DFT results

When Mg3MoO6 in R-3 (temperature: 300) is calculated with Boltzmann equation in r2SCAN, the average lattice thermal conductivity at 300 K from the Boltzmann transport equation with r2SCAN is 3.27 W/m-K, the lattice thermal conductivity along the least conductive direction at 300 K (r2SCAN) is 3.06 W/m-K, the ratio of the largest to the smallest principal lattice thermal conductivity at 300 K calculated with r2SCAN is 1.1, the mode-averaged phonon linewidth normalized by frequency at 300 K with the r2SCAN meta-GGA is 4.7 % and the ratio of coherence conductivity κc to total lattice thermal conductivity κL at 300 K (BTE with the r2SCAN functional) is 27.54 %.

We ran Boltzmann equation in r2SCAN+rVV10 on IrSbSe4 in P-1 (temperature: 300) and found that its average lattice thermal conductivity at 300 K from the Boltzmann transport equation with r2SCAN is 2.97 W/m-K, its κ_lat along the lowest-conductivity axis (T = 300 K, r2SCAN+rVV10) is 2.042 W/m-K, its κph anisotropy ratio (max/min, 300 K, r2SCAN-BTE) is 2.11, its r2SCAN+vdW average phonon linewidth-to-frequency ratio at 300 K is 1.4 % and its ratio of coherence conductivity κc to total lattice thermal conductivity κL at 300 K (BTE with the r2SCAN functional) is 4.11 %.

We ran Boltzmann equation in r2SCAN on GdMgScO4 in Pnma (temperature: 300) (remark: without scattering by spins) and found that its average lattice thermal conductivity at 300 K from the Boltzmann transport equation with r2SCAN is 4.91 W/m-K, its lattice thermal conductivity along the least conductive direction at 300 K (r2SCAN) is 3.50 W/m-K and its κph anisotropy ratio (max/min, 300 K, r2SCAN-BTE) is 2.15.

When S2Te4Zr3 in C2/m (temperature: 300) is calculated with Boltzmann equation in r2SCAN+rVV10 (remark: without scattering by electrons; metallic, and in good metals electrons carry most of the heat; the lattice part leaves out scattering by electrons, so may be too high), the average lattice thermal conductivity at 300 K from the Boltzmann transport equation with r2SCAN is 4.72 W/m-K, the κ_lat along the lowest-conductivity axis (T = 300 K, r2SCAN+rVV10) is 1.10 W/m-K and the κph anisotropy ratio (max/min, 300 K, r2SCAN-BTE) is 7.22.

We ran Boltzmann equation in r2SCAN on Al4Ga2O9 in C2/m (temperature: 300, grain: 1) and found that its average lattice thermal conductivity at 300 K from the Boltzmann transport equation with r2SCAN is 20.29 W/m-K, its lattice thermal conductivity along the least conductive direction at 300 K (BTE, r2SCAN) is 17.63 W/m-K, its κph anisotropy ratio (max/min, 300 K, r2SCAN-BTE) is 1.26, its ⟨Γ/ω⟩ (phonon BTE, r2SCAN, 300 K) is 0.85 %, its ratio of coherence conductivity κc to total lattice thermal conductivity κL at 300 K (BTE with the r2SCAN functional) is 3.63 % and its average lattice thermal conductivity at 300 K for a grain size of 1 nm (BTE, r2SCAN) is 1.80 W/m-K.

When GeO4Ti in I41md (temperature: 300, grain: 20) is calculated with Boltzmann equation in r2SCAN, the average lattice thermal conductivity at 300 K from the Boltzmann transport equation with r2SCAN is 7.47 W/m-K, the lattice thermal conductivity along the least conductive direction at 300 K (BTE, r2SCAN) is 6.86 W/m-K, the κph anisotropy ratio (max/min, 300 K, r2SCAN-BTE) is 1.13, the ⟨Γ/ω⟩ (phonon BTE, r2SCAN, 300 K) is 3.98 %, the ratio of coherence conductivity κc to total lattice thermal conductivity κL at 300 K (BTE with the r2SCAN functional) is 13.38 % and the average lattice thermal conductivity at 300 K for a grain size of 20 nm (r2SCAN) is 4.55 W/m-K.

When BaMg2S3 in C2/m (temperature: 300, grain: 20) is calculated with Boltzmann equation in r2SCAN, the average lattice thermal conductivity at 300 K from the Boltzmann transport equation with r2SCAN is 2.31 W/m-K, the lattice thermal conductivity along the least conductive direction at 300 K (BTE, r2SCAN) is 1.69 W/m-K, the κph anisotropy ratio (max/min, 300 K, r2SCAN-BTE) is 1.79, the ⟨Γ/ω⟩ (phonon BTE, r2SCAN, 300 K) is 3.17 %, the ratio of coherence conductivity κc to total lattice thermal conductivity κL at 300 K (BTE with the r2SCAN functional) is 16.06 % and the average lattice thermal conductivity at 300 K for a grain size of 20 nm (r2SCAN) is 1.36 W/m-K.

When HfO4Sn in P2/c (temperature: 300) is calculated with Boltzmann equation in r2SCAN, the average lattice thermal conductivity at 300 K from the Boltzmann transport equation with r2SCAN is 15.84 W/m-K, the lattice thermal conductivity along the least conductive direction at 300 K (r2SCAN) is 12.81 W/m-K, the ratio of the largest to the smallest principal lattice thermal conductivity at 300 K calculated with r2SCAN is 1.42, the mode-averaged phonon linewidth normalized by frequency at 300 K with the r2SCAN meta-GGA is 1.1 % and the ratio of coherence conductivity κc to total lattice thermal conductivity κL at 300 K (BTE with the r2SCAN functional) is 1.94 %.

In the lab, MgN2Si (Pna21) shows a thermal conductivity of 23 W/(m K) (ceramic, 300 K). When β-NaFeO2-type MgN2Si (temperature: 300) is calculated with Boltzmann equation in r2SCAN, the average lattice thermal conductivity at 300 K from the Boltzmann transport equation with r2SCAN is 58.26 W/m-K, the lattice thermal conductivity along the least conductive direction at 300 K (BTE, r2SCAN) is 53.57 W/m-K, the κph anisotropy ratio (max/min, 300 K, r2SCAN-BTE) is 1.14, the ⟨Γ/ω⟩ (phonon BTE, r2SCAN, 300 K) is 0.41 % and the ratio of coherence conductivity κc to total lattice thermal conductivity κL at 300 K (BTE with the r2SCAN functional) is 0.53 %.

We ran Boltzmann equation in r2SCAN+rVV10 on HgMg2Te3 in Imm2 (temperature: 300) and found that its average lattice thermal conductivity at 300 K from the Boltzmann transport equation with r2SCAN is 1.70 W/m-K, its lattice thermal conductivity along the least conductive direction at 300 K (BTE, r2SCAN) is 1.42 W/m-K, its κph anisotropy ratio (max/min, 300 K, r2SCAN-BTE) is 1.48, its ⟨Γ/ω⟩ (phonon BTE, r2SCAN, 300 K) is 2.93 % and its ratio of coherence conductivity κc to total lattice thermal conductivity κL at 300 K (BTE with the r2SCAN functional) is 4.24 %.

When Heusler AlCo2V (temperature: 300) is calculated with Boltzmann equation in r2SCAN (remark: without scattering by electrons or spins; metallic, and in good metals electrons carry most of the heat; the lattice part leaves out scattering by electrons, so may be too high), the average lattice thermal conductivity at 300 K from the Boltzmann transport equation with r2SCAN is 40.53 W/m-K, the lattice thermal conductivity along the least conductive direction at 300 K (BTE, r2SCAN) is 40.53 W/m-K and the κph anisotropy ratio (max/min, 300 K, r2SCAN-BTE) is 1.00.

When Ag2MgSe4Si in Pc (temperature: 300) is calculated with Boltzmann equation in r2SCAN, the average lattice thermal conductivity at 300 K from the Boltzmann transport equation with r2SCAN is 0.43 W/m-K, the lattice thermal conductivity along the least conductive direction at 300 K (BTE, r2SCAN) is 0.40 W/m-K, the κph anisotropy ratio (max/min, 300 K, r2SCAN-BTE) is 1.15, the ⟨Γ/ω⟩ (phonon BTE, r2SCAN, 300 K) is 6.52 % and the ratio of coherence conductivity κc to total lattice thermal conductivity κL at 300 K (BTE with the r2SCAN functional) is 35.80 %.

We ran Boltzmann equation in r2SCAN on C4CaMg3O12 in R-3 (temperature: 300) and found that its average lattice thermal conductivity at 300 K from the Boltzmann transport equation with r2SCAN is 6.94 W/m-K, its lattice thermal conductivity along the least conductive direction at 300 K (BTE, r2SCAN) is 6.15 W/m-K, its κph anisotropy ratio (max/min, 300 K, r2SCAN-BTE) is 1.19, its mode-averaged phonon linewidth normalized by frequency at 300 K with the r2SCAN meta-GGA is 1.5 % and its r2SCAN coherence fraction κC/(κP + κC) at 300 K is 8.09 %.

We ran Boltzmann equation in r2SCAN on Lu6WO12 in R-3 (temperature: 300) and found that its average lattice thermal conductivity at 300 K from the Boltzmann transport equation with r2SCAN is 4.23 W/m-K, its lattice thermal conductivity along the least conductive direction at 300 K (BTE, r2SCAN) is 3.92 W/m-K, its κph anisotropy ratio (max/min, 300 K, r2SCAN-BTE) is 1.24, its ⟨Γ/ω⟩ (phonon BTE, r2SCAN, 300 K) is 2.43 % and its ratio of coherence conductivity κc to total lattice thermal conductivity κL at 300 K (BTE with the r2SCAN functional) is 11.05 %.

When ordered Mg0.5Hg0.5Te in I-42d (temperature: 300) is calculated with Boltzmann equation in r2SCAN, the average lattice thermal conductivity at 300 K from the Boltzmann transport equation with r2SCAN is 0.79 W/m-K, the lattice thermal conductivity along the least conductive direction at 300 K (BTE, r2SCAN) is 0.79 W/m-K, the κph anisotropy ratio (max/min, 300 K, r2SCAN-BTE) is 1.01, the ⟨Γ/ω⟩ (phonon BTE, r2SCAN, 300 K) is 4.45 % and the ratio of coherence conductivity κc to total lattice thermal conductivity κL at 300 K (BTE with the r2SCAN functional) is 10.43 %.

When ClGd2Ni2 in P63/mmc (temperature: 300) is calculated with Boltzmann equation in r2SCAN+rVV10 (remark: without scattering by electrons or spins; metallic, and in good metals electrons carry most of the heat; the lattice part leaves out scattering by electrons, so may be too high), the average lattice thermal conductivity at 300 K from the Boltzmann transport equation with r2SCAN is 1.62 W/m-K, the lattice thermal conductivity along the least conductive direction at 300 K (BTE, r2SCAN) is 0.59 W/m-K and the κph anisotropy ratio (max/min, 300 K, r2SCAN-BTE) is 3.62.

We ran Boltzmann equation in r2SCAN+rVV10 on SiTeS in Pbam (temperature: 300) (remark: relaxed again to a b axis 13% shorter than its try's) and found that its average lattice thermal conductivity at 300 K from the Boltzmann transport equation with r2SCAN is 2.33 W/m-K, its lattice thermal conductivity along the least conductive direction at 300 K (r2SCAN) is 0.55 W/m-K, its ratio of the largest to the smallest principal lattice thermal conductivity at 300 K calculated with r2SCAN is 10.67, its mode-averaged phonon linewidth normalized by frequency at 300 K with the r2SCAN meta-GGA is 2.5 % and its ratio of coherence conductivity κc to total lattice thermal conductivity κL at 300 K (BTE with the r2SCAN functional) is 3.57 %.

When Cu2ZnSiSe2S2 in P1 (temperature: 300) is calculated with Boltzmann equation in r2SCAN, the average lattice thermal conductivity at 300 K from the Boltzmann transport equation with r2SCAN is 5.02 W/m-K, the lattice thermal conductivity along the least conductive direction at 300 K (BTE, r2SCAN) is 4.87 W/m-K, the κph anisotropy ratio (max/min, 300 K, r2SCAN-BTE) is 1.06, the ⟨Γ/ω⟩ (phonon BTE, r2SCAN, 300 K) is 2.57 % and the ratio of coherence conductivity κc to total lattice thermal conductivity κL at 300 K (BTE with the r2SCAN functional) is 1.97 %.

As measured, ZnS (F-43m) has a thermal conductivity of 0.264 W/(cm K), or 26.4 W/(m K) (zincblende, 273 K). When zinc-blende ZnS in F-43m (temperature: 300) is calculated with Boltzmann equation in r2SCAN+rVV10, the average lattice thermal conductivity at 300 K from the Boltzmann transport equation with r2SCAN is 38.61 W/m-K, the lattice thermal conductivity along the least conductive direction at 300 K (BTE, r2SCAN) is 38.61 W/m-K, the κph anisotropy ratio (max/min, 300 K, r2SCAN-BTE) is 1.00, the ⟨Γ/ω⟩ (phonon BTE, r2SCAN, 300 K) is 1.53 % and the ratio of coherence conductivity κc to total lattice thermal conductivity κL at 300 K (BTE with the r2SCAN functional) is 1.14 %.

We ran Boltzmann equation in r2SCAN on CuBe2GaTe4 in I-4 (temperature: 300) and found that its average lattice thermal conductivity at 300 K from the Boltzmann transport equation with r2SCAN is 17.72 W/m-K, its lattice thermal conductivity along the least conductive direction at 300 K (BTE, r2SCAN) is 16.95 W/m-K, its κph anisotropy ratio (max/min, 300 K, r2SCAN-BTE) is 1.07, its ⟨Γ/ω⟩ (phonon BTE, r2SCAN, 300 K) is 0.71 % and its ratio of coherence conductivity κc to total lattice thermal conductivity κL at 300 K (BTE with the r2SCAN functional) is 0.29 %.

When MnIrO4 in Cmmm (temperature: 300) is calculated with Boltzmann equation in r2SCAN (remark: without scattering by electrons or spins; metallic, and in good metals electrons carry most of the heat; the lattice part leaves out scattering by electrons, so may be too high), the average lattice thermal conductivity at 300 K from the Boltzmann transport equation with r2SCAN is 40.91 W/m-K, the lattice thermal conductivity along the least conductive direction at 300 K (BTE, r2SCAN) is 28.17 W/m-K and the κph anisotropy ratio (max/min, 300 K, r2SCAN-BTE) is 2.17.

When CdZn3S4 in I-42m (temperature: 300) is calculated with Boltzmann equation in r2SCAN+rVV10, the average lattice thermal conductivity at 300 K from the Boltzmann transport equation with r2SCAN is 13.51 W/m-K, the lattice thermal conductivity along the least conductive direction at 300 K (BTE, r2SCAN) is 12.04 W/m-K, the κph anisotropy ratio (max/min, 300 K, r2SCAN-BTE) is 1.18, the ⟨Γ/ω⟩ (phonon BTE, r2SCAN, 300 K) is 1.26 % and the ratio of coherence conductivity κc to total lattice thermal conductivity κL at 300 K (BTE with the r2SCAN functional) is 1.23 %.

When AgCuSiTe4Zn in I-4 (temperature: 300) is calculated with Boltzmann equation in r2SCAN+rVV10, the average lattice thermal conductivity at 300 K from the Boltzmann transport equation with r2SCAN is 3.36 W/m-K, the lattice thermal conductivity along the least conductive direction at 300 K (BTE, r2SCAN) is 3.01 W/m-K, the κph anisotropy ratio (max/min, 300 K, r2SCAN-BTE) is 1.17 and the r2SCAN+vdW average phonon linewidth-to-frequency ratio at 300 K is 1.8 %.

We ran Boltzmann equation in r2SCAN on ordered Mg0.75Zn0.25S in Pmn21 (temperature: 300) and found that its average lattice thermal conductivity at 300 K from the Boltzmann transport equation with r2SCAN is 14.03 W/m-K, its lattice thermal conductivity along the least conductive direction at 300 K (BTE, r2SCAN) is 12.61 W/m-K, its κph anisotropy ratio (max/min, 300 K, r2SCAN-BTE) is 1.17, its mode-averaged phonon linewidth normalized by frequency at 300 K with the r2SCAN meta-GGA is 0.8 % and its ratio of coherence conductivity κc to total lattice thermal conductivity κL at 300 K (BTE with the r2SCAN functional) is 1.40 %.